Computed values

CrCsTe2 [R-3m] | PBE | density ρ: 5.53 g/cm³ | energy relative to competing phases: 24 meV/atom | cohesion energy: 2.94 eV per atom
BiSnAlBa [I4/mmm] | PBE | density ρ: 6.31 g/cm³ | energy relative to competing phases: 45 meV/atom | cohesion energy: 3.19 eV per atom | DOS at EF: 0.32 per eV per atom
RbMnBr3 [P63/mmc] | r²SCAN | density ρ: 4.01 g/cm³ | energy relative to competing phases: -17 meV/atom | cohesion energy: 3.17 eV per atom; vs measured: density = 3.98 g/cm³ (CsNiCl3 type, 298 K, pycnometry)
Pd6CoMo [P6_3/mmc] | r²SCAN | density ρ: 11.29 g/cm³ | cohesion energy: 4.39 eV per atom | DOS at EF: 0.423 per eV per atom
InLi4 [I4/m] | r²SCAN | density ρ: 2.53 g/cm³ | energy relative to competing phases: 9 meV/atom | cohesion energy: 1.99 eV per atom | DOS at EF: 0.32 per eV per atom
ZrBaSe3 [Pnma] | r2SCAN+rVV10 | density ρ: 5.50 g/cm³ | energy relative to competing phases: 27 meV/atom | cohesion energy: 5.20 eV per atom
Ir3Ni2Re [P-62m] | r²SCAN | density ρ: 18.55 g/cm³ | cohesion energy: 6.42 eV per atom | DOS at EF: 1.04 per eV per atom
WHgO4 [C2/c] | r²SCAN | density ρ: 9.07 g/cm³ | energy relative to competing phases: -29 meV/atom | cohesion energy: 5.00 eV per atom; vs measured: density = 9.212 g/cm³ (monoclinic)
Pa3RbO8 [Amm2], NM calculation | r²SCAN | density ρ: 7.01 g/cm³ | cohesion energy: 7.11 eV per atom
La4Mn2P2O5 [P-4m2] | r²SCAN | density ρ: 5.61 g/cm³ | energy relative to competing phases: 49 meV/atom | cohesion energy: 6.06 eV per atom
RbHoCl4 [P2/c] | r²SCAN | density ρ: 3.15 g/cm³ | energy relative to competing phases: 34 meV/atom
ZrPbF6 [Cmme] | r2SCAN+rVV10 | density ρ: 6.19 g/cm³ | energy relative to competing phases: -5 meV/atom | cohesion energy: 5.36 eV per atom; vs measured: density = 5.9 g/cm³
LuScCo4Al2 [P4/mmm] | r²SCAN | density ρ: 7.61 g/cm³ | energy relative to competing phases: 51 meV/atom | cohesion energy: 4.65 eV per atom | DOS at EF: 0.39 per eV per atom
ZnMn2Na3P3 [P3m1] | r2SCAN+rVV10 | density ρ: 3.10 g/cm³ | cohesion energy: 3.01 eV per atom | DOS at EF: 0.045 per eV per atom
Ga4Ti2La [I4/mmm] | r²SCAN | density ρ: 6.47 g/cm³ | energy relative to competing phases: 102 meV/atom | cohesion energy: 4.07 eV per atom | DOS at EF: 0.56 per eV per atom
AgCs2F5 [P4/mmm] | r²SCAN | density ρ: 4.28 g/cm³ | energy relative to competing phases: 7 meV/atom | cohesion energy: 3.26 eV per atom